We ran r2SCAN+rVV10 on a surface Co atom (bonded to 9 Co, and to F and Mo of the adsorbate; level with the adsorbate-free surface's top heavy atom) beside reacted MoF6 (split into F5Mo (on Co) and F (on Co)) on clean Co(0001) (adsorbate coverage of 1.19 per nm²) (remark: other products may be lower) and found that its shortest Co–Co bond length is 2.34 Å, its largest bond length d(Co–Co) is 2.56 Å, its Co(surface)-F(adsorbate) bond distance is 2.19 Å and its Co(surface)-Mo(adsorbate) bond distance is 2.46 Å.